DFT results

compound  symmetry  system  theory  remark  result  expt.
Ti₄GaAl₃  Cmmm  V_Al (q = 0) center (next to 2 Al, 2 Ga and 8 Ti), simulation box of 32 atoms  rSCAN  -  electronic DOS in a window of about ±0.4 eV centered on the Fermi energy 0.793 states/eV per atom  -
CdAl₂HfO₆  P3̄m1  -  HSE06@PBE  -  calculated band gap E_g 3.41 eV  -
RbBH₄ (rubidium borohydride)  -  (001)-oriented film, film thickness ~10 Å, plane indexed on the ordered lattice  r2SCAN  -  ionisation energy 6.86 eV  -
YbH₂ (ytterbium dihydride)  Pnma  (110) slab, film 8.9 angstroms in thickness  HSE06  4f levels left out  EA 1.52 eV  -
FeB-type zirconium monosilicide  -  (100) slab, film 6.9 angstroms in thickness  r2SCAN  -  work function φ 2.62 eV  -
MoS2  -  sheet  PBEsol  -  EA 4.12 eV  -
WMoS₂Se₂  P6̄m2  V_S (q = 0) center, biaxial ε_∥ = -1.5%, (0001) plane in the ordered lattice's basis, cell size 24 atoms, μ_i at pure-element values  optB88-vdW  doubtful: it includes the strain energy of another functional's geometry  defect formation energy 3.26 eV  -
fcc tin  -  (111) slab, film 8.2 angstroms in thickness  r2SCAN  -  work function φ 3.61 eV  Sn (I41/amd): work function 4.43 eV (contact potential difference)
BaSrHfTiO₆  Pmm2  -  PBEsol  doubtful: the cell and its end members may not have kept one structure  ΔE_mix vs. Cm BaSrTi₂O₆ and Cm BaSrHf₂O₆ 7.769 meV/atom  -
CdZn₂S₂Se  F222  -  PBE  -  lattice parameter a 5.680 Å; unit cell dimension b 5.684 Å; c 17.24 Å; D_calc 4.610 g/cm^3; average nearest-neighbour interatomic distance 2.429 Å; average nearest-neighbor distance around Cd (CN = 4) 2.555 Å  -
MoReS4  -  neutral Mo vacancy in a sheet, 36-atom cell  PW91  -  electronic DOS in a window of about ±0.4 eV centered on the Fermi energy 0.240 states/eV per atom  -
W₂MoSi₆  C222  (001) slab, film 19.8 angstroms in thickness  PBEsol  -  surface energy σ 2.25 J/m2  -
W₃Mo₂N₅  Cm  -  SCAN  -  electronic DOS in a window of about ±0.4 eV centered on the Fermi energy 0.511 states/eV per atom  -
Sn₂PtSSe₅  Cm  -  PBE+D3(BJ)  -  average electron effective mass 0.37 m_0  -
WN (tungsten mononitride)  P6₃/mmc  V_W (q = 0) center (site 2 of 2), N-rich limit, 32-atom supercell  PET-OMAD-S (machine-learned potential)  -  defect formation energy -2.31 eV  -
In3Ga2As5  Cm  -  PBEsol  doubtful: it relaxed to a cell whose proportions differ from the given one's by over 8%  V/N 26.0 Å3/atom  -
4H-germanium  -  -  SCAN  -  calculated electronic gap between occupied and empty levels 0.039 eV  -
Ga₂TeSe  P3m1  atomically thin sheet, 3-layer stack  PBE+D3(BJ)  doubtful  EA 3.86 eV  -
Ta₄Nb₂CN₂  P1  -  PBEsol  -  ΔE_f -0.95 eV atom⁻¹  -
Hf2MoWFe8  P3m1  -  PBEsol  doubtful  V/N 12.4 Å3/atom  -
HfZr3O8  I-42m  Nb substituting for Zr (site 1 of 2), 1 in 12  MACE-MPA-0 (machine-learned potential)  -  substitution energy 2.09 eV  -
Ga₆Se₃TeS₂  -  atomically thin sheet  PBE+D4  doubtful: it includes the strain energy of another functional's geometry  enthalpy of mixing from the two-dimensional end members Ga₂SeS and Ga₂SeTe of the same structure type -10.12 meV/atom  -
TiSiGe  P2/c  (001) slab, film 9.0 angstroms in thickness  r2SCAN  -  work function φ 4.76 eV  -
MgTiO₃ (magnesium titanate)  C2/m  (100) slab, film 6.3 angstroms in thickness  PBE  -  average nearest-neighbour interatomic distance 1.876 Å; distance between the top and bottom atomic planes of the slab 6.253 Å; shortest nearest-neighbor distance 1.814 Å  -